Calculations on the Au(Co) defect in Co2CuSi2 (space group P4/mbm, No. 127) (on 1 of 12 sublattice sites) with MACE-MPA-0 (machine-learned potential) yield a ΔE_sub of 2.29 eV.
Calculations on the Fe(Ni) defect (site 2 of 2) in alpha-nickel molybdate (on 1 of 4 sublattice sites) with r2SCAN yield a ΔE_sub of -0.36 eV.
Calculations on Al substituting for Ag (site 2 of 2) in Ag3PSe4 (space group Pmn21) (1 in 12) with PBEsol yield a ΔE_sub of -0.47 eV.
With PET-OMat-S (machine-learned potential), we obtain for the Ta(Zr) defect in YZr2Zn9 (space group C2/m, No. 12) (on 1 of 6 sublattice sites) a ΔE_sub of 1.00 eV.
Calculations on the Y(Sr) defect in SrSc2TiO6 (space group Pmn2_1, No. 31) (on 1 of 4 sublattice sites) with HSE06 yield a ΔE_sub of -1.11 eV.
Calculations on the Ca(Ba) defect in BaAg2Sb2 (space group Cmme, No. 67) (on 1 of 6 sublattice sites) with rMS-RPBEl (remark: doubtful: it includes the strain energy of another functional's geometry) yield a ΔE_sub of 0.86 eV.
With PBEsol, we obtain for the As(Te) defect (site 3 of 4) in MgZn6S3Te4 (space group Cm, No. 8) (on 1 of 12 sublattice sites) (remark: doubtful) a ΔE_sub of 1.06 eV.
Calculations on the Ag(Pd) defect in Ca2PdCuP2 (space group P-6m2, No. 187) (on 1 of 4 sublattice sites) with MS-PBEl (remark: doubtful: it includes the strain energy of another functional's geometry) yield a ΔE_sub of 0.85 eV.
With r2SCAN, we obtain for the As(Si) defect (site 7 of 10) in SnGeSi10 (space group Pmm2, No. 25) (on 1 of 20 sublattice sites) a ΔE_sub of 0.45 eV.
Calculations on the Au(Cu) defect in Nb4CuSi (space group P4/mcc, No. 124) (on 1 of 4 sublattice sites) with optB86b-vdW (remark: doubtful: it includes the strain energy of another functional's geometry) yield a ΔE_sub of -0.02 eV.
Calculations on the Co(Ni) defect in Pt2Ni2GeSi (space group P4mm, No. 99) (on 1 of 8 sublattice sites) with r2SCAN yield a ΔE_sub of 0.43 eV.
With r2SCAN, we obtain for the Sb(Se) defect (14-fold site) in La4N2Se3 (space group C2/c, No. 15) (on 1 of 12 sublattice sites) a ΔE_sub of 3.51 eV.